Simulation summary

intermetallic Mn2FeCo4Ni5 (space group Pmm2, no. 25), +3% biaxial strain parallel to (001) / r2SCAN / calculated E_gap 0.00 eV
IrNiPd4 (space group Amm2), -1.5% biaxial strain in the (001) plane / r2SCAN (remark: doubtful: the run may have ended in a false, metastable or unconverged electronic or spin state) / net spin moment 0.53 μB per atom
YHfFe2CGe2 (space group Cm, no. 8), under 5 GPa pressure / LDA / calculated E_gap 0.00 eV
zinc platinum oxide (Zn2PtO4) (space group Cmmm, no. 65) / PBEsol / cell volume per atom 11.4 Å3/atom
LaBi2O4Cl (space group P4/mmm, no. 123), +1% biaxial strain parallel to (001), zero out-of-plane strain / vdW-DF-C09 / hole effective mass (harmonic mean over directions) 1.066 m_e
intermetallic Sc4CoPd2Zn (space group R-3m, no. 166) / HSE06 / calculated E_gap 0.00 eV
iridium zinc germanide (IrZn2Ge) (space group P6_3/mmc, no. 194) / MACE-MPA-0 (machine-learned potential) / Hill shear modulus 38.12 GPa / E_Hill 104.8 GPa / single-crystal elastic constant C11 206.4 GPa / single-crystal elastic constant C12 155.3 GPa / single-crystal elastic constant C13 82.04 GPa / single-crystal elastic constant C33 213.1 GPa
cobalt chromium gallium oxide (Co2CrGaO6) (space group R3, no. 146) / HSE06 / maximum site-projected spin moment 2.822 Bohr magnetons / median optical transition energy E_med 4.645 eV
CoMnO2F2 (space group Cmmm, no. 65), lattice parameters set to CrMnO2F2 values / r2SCAN / net spin moment 1.12 μB per atom
Cd2InVAs4 (space group I-4), +1.5% biaxial strain in the (001) plane / HSE03 / ΔE vs. the undeformed cell 2.238 meV per atom / average in-plane normal stress (+ tensile, − compressive) 0.906 GPa
TiMo4Co (space group C2/m), on the lattice of TiMo4Al / r2SCAN / mean NN distance 2.677 Å / average nearest-neighbor distance at the 14-coordinate Co site 2.900 Å
potassium molybdenum bromide (KMoBr6) (space group R-3m, no. 166) / HSEsol / net spin moment 0.12 μB per atom
intermetallic MgNi8 (space group I4/mmm, no. 139) / MACE-MPA-0 (machine-learned potential) / Hill shear modulus 74.39 GPa / E_Hill 193.3 GPa / single-crystal elastic constant C11 279.7 GPa / single-crystal elastic constant C12 66.32 GPa / single-crystal elastic constant C13 130.9 GPa / single-crystal elastic constant C33 227.2 GPa
CaMg2Ir (space group Cmcm), -0.5% biaxial strain in the (001) plane / SCAN+rVV10 / calculated E_gap 0.00 eV
Ta2Ti3C2N3 (space group P3m1, no. 156) / r2SCAN / cell volume per atom 10.6 Å3/atom
TiMoCN (space group R3m, no. 160), lattice parameters set to ZrMoCN values / r2SCAN / density of states within about 0.2 eV of the Fermi energy 0.442 states/eV per atom / Fermi-surface average of vF 4.478 10⁵ m/s
intermetallic TiRhCoTl (space group I-4m2, no. 119) / LDA / net spin moment 0.00 μB per atom
intermetallic TaRhCoZn (space group F-43m, no. 216) / PBEsol / orbital moment m_orb of the most strongly magnetic element 0.018 Bohr magnetons
BaCdBiH (space group P4/nmm) / PBEsol / density ρ 7.625 g/cm3 / mean NN distance 2.838 Å / lattice parameter a 4.723 Å / c-axis lattice parameter 8.978 Å / average nearest-neighbor distance at the 4-coordinate H site 2.676 Å
intermetallic Zr4RuNi (space group P4/mmm, no. 123) / PET-OMat-S (machine-learned potential) / single-crystal elastic constant C44 42.42 GPa / Poisson's ratio (Voigt–Reuss–Hill average) 0.330 / longitudinal acoustic velocity (polycrystalline average) 4.929 km s⁻¹ / aggregate shear-wave velocity VS 2.485 km s⁻¹ / θD from elastic constants 311.6 K
lutetium platinum germanide (LuPt3Ge) (space group P4mm, no. 99) / PBEsol (remark: without LO-TO splitting) / highest phonon wavenumber at q = 0 (without LO–TO splitting) 300 1/cm
zinc telluride (space group P6_422, no. 181), -1% biaxial strain parallel to (10-10) / TASK (remark: doubtful) / conduction-band effective mass 0.11 m_e; vs observed: unstrained ZnTe (F-43m): electron mass = 0.12 m_e (average weighted mass)
Nb2Co (space group P-3m1), -3% biaxial strain in the (0001) plane / PBEsol+DMFT / calculated E_gap 0.00 eV
Cd2Sn2S3Te (space group Cm, no. 8), lattice parameters set to Pb2Sn2S3Te values / LDA / calculated E_gap 0.55 eV